At the DFT-r2SCAN level, BiScSbO6 (P-31c) shows a colour CIELAB (L*) of 51, a colour CIELAB (a*) of -10, a colour CIELAB (b*) of 6 and a colour CIELAB (C*) of 12.